In experiments on undoped SiC (24R, R3m), the band gap is 2.73 eV (8 K, exciton energy gap). DFT (PBEsol) predicts that Cu_Si (site 5 of 8) in 24R-SiC (3.12% Cu) (remark: doubtful) has a calculated largest spacing between adjacent energy levels near the Fermi level of 0.629 eV.